Relaxed structures from a DFT study of BH adsorbed on Rh(100)

They can include metastable forms and reference structures, such as a clean host or a free molecule. Learned potentials proposed many of the starting structures, and made any amorphous part.

A slab (BHRh80), relaxed in rev-vdW-DF2 with the first 48 atoms held:
82
Lattice="10.7803 0 0 0 10.7803 0 0 0 22.5" pbc="T T F"
Rh 0 0 6
Rh 2.695 0 6
Rh 5.39 0 6
Rh 8.085 0 6
Rh 0 2.695 6
Rh 2.695 2.695 6
Rh 5.39 2.695 6
Rh 8.085 2.695 6
Rh 0 5.39 6
Rh 2.695 5.39 6
Rh 5.39 5.39 6
Rh 8.085 5.39 6
Rh 0 8.085 6
Rh 2.695 8.085 6
Rh 5.39 8.085 6
Rh 8.085 8.085 6
Rh 1.347 1.347 7.906
Rh 4.043 1.347 7.906
Rh 6.738 1.347 7.906
Rh 9.433 1.347 7.906
Rh 1.347 4.043 7.906
Rh 4.043 4.043 7.906
Rh 6.738 4.043 7.906
Rh 9.433 4.043 7.906
Rh 1.347 6.738 7.906
Rh 4.043 6.738 7.906
Rh 6.738 6.738 7.906
Rh 9.433 6.738 7.906
Rh 1.347 9.433 7.906
Rh 4.043 9.433 7.906
Rh 6.738 9.433 7.906
Rh 9.433 9.433 7.906
Rh 0 0 9.811
Rh 2.695 0 9.811
Rh 5.39 0 9.811
Rh 8.085 0 9.811
Rh 0 2.695 9.811
Rh 2.695 2.695 9.811
Rh 5.39 2.695 9.811
Rh 8.085 2.695 9.811
Rh 0 5.39 9.811
Rh 2.695 5.39 9.811
Rh 5.39 5.39 9.811
Rh 8.085 5.39 9.811
Rh 0 8.085 9.811
Rh 2.695 8.085 9.811
Rh 5.39 8.085 9.811
Rh 8.085 8.085 9.811
Rh 1.333 1.333 11.743
Rh 4.033 1.347 11.728
Rh 6.731 1.354 11.708
Rh 9.427 1.36 11.733
Rh 1.347 4.033 11.728
Rh 4.041 4.041 11.725
Rh 6.736 4.045 11.729
Rh 9.43 4.046 11.731
Rh 1.354 6.731 11.708
Rh 4.045 6.736 11.729
Rh 6.735 6.735 11.715
Rh 9.434 6.737 11.736
Rh 1.36 9.427 11.733
Rh 4.046 9.43 11.731
Rh 6.737 9.434 11.736
Rh 9.435 9.435 11.748
Rh 5.377 0.005 13.549
Rh 0.005 5.377 13.549
Rh 8.01 0.054 13.63
Rh 2.696 2.696 13.554
Rh 5.389 2.693 13.55
Rh 8.077 2.707 13.551
Rh 10.775 2.72 13.557
Rh 2.693 5.389 13.55
Rh 5.391 5.391 13.552
Rh 8.08 5.39 13.551
Rh 0.055 8.009 13.631
Rh 8.05 8.05 13.641
Rh 2.707 8.077 13.55
Rh 5.39 8.08 13.551
Rh 2.721 10.775 13.557
Rh 0.072 0.071 13.68
B 9.455 9.456 14.197
H 10.21 10.186 15.137

A slab (BHRh80), relaxed in rev-vdW-DF2 with the first 48 atoms held:
82
Lattice="10.7803 0 0 0 10.7803 0 0 0 22.5" pbc="T T F"
Rh 0 0 6
Rh 2.695 0 6
Rh 5.39 0 6
Rh 8.085 0 6
Rh 0 2.695 6
Rh 2.695 2.695 6
Rh 5.39 2.695 6
Rh 8.085 2.695 6
Rh 0 5.39 6
Rh 2.695 5.39 6
Rh 5.39 5.39 6
Rh 8.085 5.39 6
Rh 0 8.085 6
Rh 2.695 8.085 6
Rh 5.39 8.085 6
Rh 8.085 8.085 6
Rh 1.347 1.347 7.906
Rh 4.043 1.347 7.906
Rh 6.738 1.347 7.906
Rh 9.433 1.347 7.906
Rh 1.347 4.043 7.906
Rh 4.043 4.043 7.906
Rh 6.738 4.043 7.906
Rh 9.433 4.043 7.906
Rh 1.347 6.738 7.906
Rh 4.043 6.738 7.906
Rh 6.738 6.738 7.906
Rh 9.433 6.738 7.906
Rh 1.347 9.433 7.906
Rh 4.043 9.433 7.906
Rh 6.738 9.433 7.906
Rh 9.433 9.433 7.906
Rh 0 0 9.811
Rh 2.695 0 9.811
Rh 5.39 0 9.811
Rh 8.085 0 9.811
Rh 0 2.695 9.811
Rh 2.695 2.695 9.811
Rh 5.39 2.695 9.811
Rh 8.085 2.695 9.811
Rh 0 5.39 9.811
Rh 2.695 5.39 9.811
Rh 5.39 5.39 9.811
Rh 8.085 5.39 9.811
Rh 0 8.085 9.811
Rh 2.695 8.085 9.811
Rh 5.39 8.085 9.811
Rh 8.085 8.085 9.811
Rh 1.351 1.344 11.743
Rh 4.043 1.345 11.73
Rh 6.734 1.344 11.742
Rh 9.433 1.354 11.725
Rh 1.35 4.045 11.713
Rh 4.043 4.044 11.725
Rh 6.735 4.045 11.713
Rh 9.433 4.048 11.739
Rh 1.347 6.741 11.73
Rh 4.042 6.738 11.726
Rh 6.738 6.741 11.73
Rh 9.433 6.73 11.723
Rh 1.352 9.433 11.719
Rh 4.043 9.432 11.733
Rh 6.733 9.432 11.719
Rh 9.433 9.423 11.717
Rh 2.71 2.697 13.549
Rh 5.375 2.697 13.55
Rh 0.004 5.401 13.549
Rh 8.082 5.401 13.549
Rh 5.379 -0.001 13.553
Rh 2.695 5.389 13.55
Rh 5.39 5.389 13.55
Rh 2.695 8.083 13.552
Rh 5.39 8.082 13.552
Rh 8.087 8.06 13.563
Rh 10.779 8.06 13.563
Rh 2.706 10.779 13.553
Rh 0.079 2.774 13.651
Rh 8.006 2.774 13.651
Rh 0.056 10.707 13.675
Rh 8.028 10.706 13.674
B 9.432 1.371 13.995
H 9.433 9.41 14.228

A slab (BHRh80), relaxed in rev-vdW-DF2 with the first 48 atoms held:
82
Lattice="10.7803 0 0 0 10.7803 0 0 0 22.5" pbc="T T F"
Rh 0 0 6
Rh 2.695 0 6
Rh 5.39 0 6
Rh 8.085 0 6
Rh 0 2.695 6
Rh 2.695 2.695 6
Rh 5.39 2.695 6
Rh 8.085 2.695 6
Rh 0 5.39 6
Rh 2.695 5.39 6
Rh 5.39 5.39 6
Rh 8.085 5.39 6
Rh 0 8.085 6
Rh 2.695 8.085 6
Rh 5.39 8.085 6
Rh 8.085 8.085 6
Rh 1.347 1.347 7.906
Rh 4.043 1.347 7.906
Rh 6.738 1.347 7.906
Rh 9.433 1.347 7.906
Rh 1.347 4.043 7.906
Rh 4.043 4.043 7.906
Rh 6.738 4.043 7.906
Rh 9.433 4.043 7.906
Rh 1.347 6.738 7.906
Rh 4.043 6.738 7.906
Rh 6.738 6.738 7.906
Rh 9.433 6.738 7.906
Rh 1.347 9.433 7.906
Rh 4.043 9.433 7.906
Rh 6.738 9.433 7.906
Rh 9.433 9.433 7.906
Rh 0 0 9.811
Rh 2.695 0 9.811
Rh 5.39 0 9.811
Rh 8.085 0 9.811
Rh 0 2.695 9.811
Rh 2.695 2.695 9.811
Rh 5.39 2.695 9.811
Rh 8.085 2.695 9.811
Rh 0 5.39 9.811
Rh 2.695 5.39 9.811
Rh 5.39 5.39 9.811
Rh 8.085 5.39 9.811
Rh 0 8.085 9.811
Rh 2.695 8.085 9.811
Rh 5.39 8.085 9.811
Rh 8.085 8.085 9.811
Rh 1.339 1.339 11.714
Rh 6.746 1.34 11.714
Rh 9.433 1.349 11.734
Rh 4.043 1.35 11.738
Rh 1.35 4.043 11.738
Rh 4.043 4.042 11.73
Rh 6.735 4.043 11.738
Rh 9.433 4.043 11.743
Rh 1.339 6.746 11.714
Rh 4.043 6.735 11.738
Rh 6.746 6.746 11.714
Rh 9.433 6.737 11.734
Rh 1.349 9.433 11.734
Rh 4.043 9.433 11.743
Rh 6.737 9.433 11.734
Rh 9.433 9.433 11.729
Rh 0.003 0.003 13.553
Rh 2.691 0.007 13.552
Rh 5.395 0.006 13.552
Rh 8.082 0.003 13.553
Rh 0.006 2.69 13.552
Rh 2.697 2.697 13.612
Rh 5.388 2.696 13.613
Rh 8.079 2.69 13.552
Rh 0.007 5.395 13.552
Rh 2.697 5.388 13.613
Rh 5.388 5.388 13.613
Rh 8.079 5.395 13.552
Rh 0.003 8.082 13.553
Rh 2.691 8.079 13.552
Rh 5.395 8.079 13.552
Rh 8.082 8.082 13.553
B 4.043 4.043 14.615
H 4.042 4.043 15.835
